r2SCAN-D4//PBE0-D3(BJ) gives the gas-phase reaction TaMe5 + NH3 → TaMe4(NH2) + CH4 (remark: not checked against measurements; the barrier from the reactants' complex may be much higher) an enthalpy of activation at 298 K (one step, relative to separated reactants) of 26.9 kJ mol⁻¹. RPBE gives a Si dangling bond (backed by three Si, a centre of the Pb family) near the interface of Si(001)/SiO2 interface, model 2 (1.2 Å into the Si from interface 2, total charge 0, reaction: Si-H + H′2 → Si-H′ + HH′) (remark: one path at one site in one model; the same calculation in HSE06 missed its lab check) a backward barrier of 2.37 eV. HSE06 ΔSCF on r2SCAN geometries predicts that an O atom (neighbours Ga at 1.81 Å (which has 5 O), Zn at 1.93 Å (4 O), Zn at 1.96 Å (4 O); 3.48 Å from the defect) at an O vacancy holding one H (charge +1; as H on metal; the missing O was bonded to 1 Ga and 3 Zn; nearest metals Ga at 1.9 Å, Zn at 2.1 Å, Zn at 2.7 Å, Zn at 3.3 Å and Zn at 3.4 Å) in underdense amorphous InGaZnO4 of density 5.53 g/cm³ (remark: not checked against measurements; a learned potential made the glass; without the cell's charged background, about 0.2 eV higher per unit of positive charge) has a ΔE_B(O 1s) with respect to the pristine-film O average of -0.88 eV. PBE0-D3(BJ) on r2SCAN+rVV10 geometries predicts that the reaction Al-N + NH3 → Al-NH2 + H-N of one molecule with one Al-N bond in non-crystalline AlN (one site picked for a low TS, d(Al–N) = 1.86 Å, CN(attacked Al) = 4 N, CN(leaving N) = 4 Al, ∠Al–N–Al = 86°, 107°, 162° to the bond) (remark: barely checked against measurements; a learned potential made the glass; other bonds change too; probably about 0.2 eV too low, to judge by coupled cluster on molecules; the search is unsure in glasses with a metal; the attacked bond doesn't fully break) has a barrier height ΔE‡ relative to the infinitely separated molecule and glass of -0.19 eV. HSE06-D3//r2SCAN+rVV10 gives Hf(OiPr)4 adsorbed on α-cristobalite SiO2(101) with 4.9 single silanols per nm² (coverage 0.61 per nm², reacted: HfC12H29O4 (with H from the surface, on O)) (remark: the same calculation in r2SCAN+rVV10 missed its lab check; counts from the monomer, though the vapour can be largely dimers; other products may be lower) a reactive adsorption energy relative to the gas-phase molecule (negative = exothermic) of -2.23 eV. rev-vdW-DF2//r2SCAN+rVV10 predicts that the removal of one surface atom as Cu(g) on initially bare Cu(110), after adsorbing 2.8 O per nm² (0.72 nm² cell) (remark: not checked against measurements; a rebuilt layer, which a real surface needn't reach; an upper bound) has a minimum removal energy over the sites sampled, any ligands coming from the surface of 3.70 eV. r2SCAN+rVV10//rev-vdW-DF2 predicts that the reaction NH2* → NH* + H* on Rh(111) precovered with 7.9 NH per nm² (surface cell area 1.01 nm²) (remark: the same calculation in rev-vdW-DF2 missed its lab check on clean surfaces' barriers; the layer rearranges into a higher form than its reference, and a lower one may exist; the barrier may be too high, as the path starts above the reactants' lowest state; the slab's lower magnetic state isn't used) has an E_TS − E_IS, with the adsorbed reactant as initial state of 1.44 eV. HSE06 on r2SCAN geometries gives an O atom (bonded to 3 Ga; 2.19 Å from the defect) at an O vacancy holding one H (charge -1; as H on metal; the missing O was bonded to 3 Ga; nearest metals Ga at 1.1 Å, Ga at 1.6 Å, Ga at 2.5 Å, Ga at 3.1 Å and Ga at 3.4 Å) in amorphous Ga2O3 (a-Ga2O3) (remark: such values missed their lab check; a learned potential made the glass; metals trap two of the electrons, and in HSE06 such forms are almost never as stable as charge +1) an electric quadrupole coupling constant C_Q of the O-17 nucleus of 6.90 MHz. ωB97M-V/SMD//B3LYP-D4 predicts that the second transition state in the aqueous oxidation of the Si-Si bond of Si(OH)3-SiH3 (a cluster model of silicon) by HO2⁻ (4 further explicit waters, etchant at 1 mol/L, multistep oxidation; at this point: Si-O forms, Si-Si breaks, O-O breaks and H transfer) has a Wiberg bond order (WBO) of the silicon–silicon bond to the leaving group of 0.59, a net atomic charge of the silicon centre from intrinsic atomic orbitals of 1.64 e and an IAO-derived partial atomic charge on the Si being displaced of 0.31 e. r2SCAN on r2SCAN+rVV10 geometries gives reacted AlMe2Cl (split into CH3Al (on N), CH3 (on Si) and Cl (on Si)) on β-Si3N4 (10-10) surface without adsorbates (0.76 nm⁻² coverage) (remark: other products may be lower) an E_vac(with adsorbate) − E_vac(without adsorbate) of -0.49 eV. r2SCAN+rVV10 gives an m-HfO2 (-101) slab in vacuum (P21/c, 4 cation layers) (clean surface) (remark: not checked against measurements; the film left that phase as it relaxed, and what it became depends on the search) a mean cation Bader charge Q_B in cation layer 1 from the surface, averaged over the upper and lower faces of 2.59 e and a mean cation Bader charge Q_B in cation layer 2 from the surface, averaged over the upper and lower faces of 2.64 e. ωB97M-V/C-PCM//B3LYP-D4 predicts that the Si(NH2)F2-NH2 + HF reaction in water (Si–N bond breaking, silicon nitride cluster model) (explicit solvation by 3 further H2O, 1 mol dm⁻³ etchant, by an associative mechanism) (remark: this method missed its lab check) has a Gibbs free energy of the reactant complex relative to the separated reactants at 25 °C of 29.8 kJ mol⁻¹, a ΔG‡(TS1) vs. separated reactants (Si–O formation + H transfer, 25 °C) of 38.3 kJ mol⁻¹, a G(first intermediate, adduct) − G(separated reactants) at 25 °C of 16.4 kJ mol⁻¹, a Gibbs free energy change from the isolated reactants to the second transition state (involving 2 H transfers) at 25 °C of 33.0 kJ mol⁻¹, a relative Gibbs energy of the adduct INT2 (25 °C, separated reactants as zero) of -23.8 kJ mol⁻¹ and a relative free energy of TS3 (2 H transfers, 25 °C, isolated reactants = 0) of -0.8 kJ mol⁻¹. rev-vdW-DF2//r2SCAN+rVV10 predicts that GaMe3 adsorbed on Si(100)-(2×1), with one H on each dimer atom (intact molecule, surface coverage 0.85 nm^-2) (remark: not checked against measurements; at best metastable, as a reacted form is lower in r2SCAN+rVV10) has an adsorption energy, negative when adsorption is favourable of -0.43 eV. harmonic transition-state theory on rev-vdW-DF2 gives splitting of CHC(O)CHCO* into co-products OCCHCO* and CH* on the (0001) face of cobalt (remark: this method missed its lab check on barriers) a log10 k_fwd (s⁻¹) at 200 °C of 9.9, a log10 k_fwd (s⁻¹) at 300 °C of 10.5, a log10 k_fwd (s⁻¹) at 400 °C of 10.9 and a lg(k_rev/s⁻¹) at 300 °C, site-normalised, unit coverages of 6.9. r2SCAN meta-GGA predicts that polar orthorhombic (Pca21) HfO2 with Si on 6.25% of the cation sites ((001) film at -1% biaxial strain, one quasi-random Hf30Si2O64 cell, single domain, axis 1 the long one and 3 along the polarization as counted from fluorite) (remark: not checked against measurements) has a piezoelectric charge constant d33,f of a clamped film, perpendicular to the film plane of -4.16 pm/V. HSE06 on r2SCAN geometries predicts that the O atom (of those within 4 Å) whose 1s level changes most at an O vacancy (charge +2) in amorphous 1:4:1 indium-gallium-zinc oxide (remark: such values missed their lab check; a learned potential made the glass; some sites include a lasting rearrangement of the glass) has a mean magnitude of the ¹⁷O quadrupolar coupling constant C_Q over 8 sites of 4.81 MHz, an unsigned ¹⁷O QCC (C_Q), min. over 8 sites of 3.63 MHz, a 8-site maximum of the magnitude of C_Q = eQV_zz/h for O-17 of 6.84 MHz and a variability (1 SD) in the magnitude of the ¹⁷O QCC (C_Q) across 8 sites of 1.18 MHz. harmonic transition-state theory on optB88-vdW//rev-vdW-DF2 gives the dissociation of adsorbed AlCl3 into adsorbed AlCl2 and Cl on Mo(321) (remark: the same calculation in rev-vdW-DF2 missed its lab check on barriers; it probably has a faster way to split) a log10 k_fwd (s⁻¹) at 200 °C of 11.0, a log10 k_fwd (s⁻¹) at 300 °C of 11.3, a log10 k_fwd (s⁻¹) at 400 °C of 11.5, a lg(k_rev/s⁻¹) at 300 °C, site-normalised, unit coverages of 4.9 and a log10 of the reactive uptake coefficient per gas-surface collision at T = 300 °C of 0.0. PBEsol on rescaled r2SCAN geometries gives S trapped at a vacancy of Sc in Al-Sc compound Al3Sc in #221 (S with 4 Al and 1 Sc neighbors) (remark: not checked against measurements) a binding energy E_b between the vacancy and the S interstitial (zero-point vibrations omitted, positive if binding is favourable) of 1.98 eV and a trapping energy of interstitial sulfur at the vacancy (positive if trapping is favourable, including r2SCAN zero-point energy) of 1.98 eV. r2SCAN+rVV10 gives Y-doped wurtzite GaN with Y on 8.33% of cation sites (fully relaxed, single Ga44Y4N48 SQS) an effective CN of Ga of 4.0, an average bond distance of Ga to its bonded neighbors of 1.952 Å, an effective CN of Y of 4.0, an average bond distance of Y to its bonded neighbors of 2.200 Å, an effective CN of N of 3.9 and an average bond distance of N to its bonded neighbors of 1.961 Å. ωB97X-D3(BJ) gives gaseous Mn(EtCp)2⁺ (triplet, cation of: bis(ethylcyclopentadienyl)manganese) a q_Hirshfeld(Mn) of 0.26 e, a Hirshfeld charge on each ethylcyclopentadienyl ligand of 0.37 e, a Hirshfeld spin population on the Mn atom of 2.06 and a Hirshfeld spin population on each ethylcyclopentadienyl ligand of -0.03. a collision-limit estimate on ωB97M-V//PBE0-D3(BJ) gives the gas-phase reaction AlMeCl2(py) → AlMeCl2 + pyridine (py: pyridine) (remark: not checked against measurements) a log10 of an upper bound on the high-pressure rate constant in s⁻¹ at 200 °C of 2.5, a log10 of an upper bound on the high-pressure rate constant in s⁻¹ at 300 °C of 5.3 and a log10 of an upper bound on the high-pressure rate constant in s⁻¹ at 400 °C of 7.2. harmonic transition-state theory on rev-vdW-DF2 gives the surface step Ti(CH3)I3* + H* ⟶ TiI3* + CH4* on Al3Ti(110) terminated by Al (remark: this method missed its lab check on barriers; a lower path, on which other bonds change too, may exist) a log10 of the forward rate constant in s⁻¹ at 200 °C, per site at unit coverages of 1.7, a log10 of the forward rate constant in s⁻¹ at 300 °C, per site at unit coverages of 3.8, a log10 of the forward rate constant in s⁻¹ at 400 °C, per site at unit coverages of 5.4 and a lg(k_rev/s⁻¹) at 300 °C, site-normalised, unit coverages of -2.5. ωB97M-V//PBE0-D3(BJ) gives the gas-phase reaction Si(NHiPr)(NMe2)3 → SiH(NMe2)3 + HN=CMe2 (remark: not checked against measurements) a 298 K reaction enthalpy of 152.1 kJ mol⁻¹, a G(products) − G(reactants) at 298 K and 1 bar of 95 kJ mol⁻¹, a G(products) − G(reactants) at 500 K and 1 bar of 55 kJ mol⁻¹ and a G(products) − G(reactants) at 700 K and 1 bar of 16 kJ mol⁻¹. HSE06 on r2SCAN geometries gives a Zn atom (bonded to 4 O; 3.81 Å from the defect) at an O vacancy holding one H (charge -1; as H on metal; the missing O was bonded to 1 In and 2 Zn; nearest metals Zn at 1.9 Å, Zn at 2.3 Å, Zn at 2.9 Å, In at 2.9 Å and Zn at 3.3 Å) in amorphous In-Ga-Zn oxide (In:Ga:Zn = 1:1:2) (remark: such values missed their lab check; a learned potential made the glass; it may ionize in a larger cell; metals trap two of the electrons, and in HSE06 such forms are almost never as stable as charge +1; includes a lasting rearrangement of the glass; the sign means little, as η is near 1) a ⁶⁷Zn quadrupolar coupling constant C_Q of 20.3 MHz.